First-principles data

Crystal & Symmetry & Method & Remark & Net magnetic moment [μB per atom] \\
\hline
Sr3AlO4F & I4/mcm & DFT-r2SCAN & - & 0.00 \\
orthorhombic AlDy7S5 & #63 & DFT-r2SCAN & 4f moments left out & 0.00 \\
tetragonal BrLiO4 & #82 & r2SCAN+rVV10 & - & 0.00 \\
rhombohedral FeGe4Mn3 & #146 & DFT-r2SCAN & the magnetic order is undecided & 1.18 \\
RaSiO3 & P-1 & DFT-r2SCAN & - & 0.00 \\
trigonal O6SnTi2 & #162 & r2SCAN+U+rVV10 & - & 0.00 \\
rhombohedral FNSc2 & #166 & DFT-r2SCAN & - & 0.00 \\
half-Heusler NbRuSb & F-43m & DFT-r2SCAN & - & 0.00 \\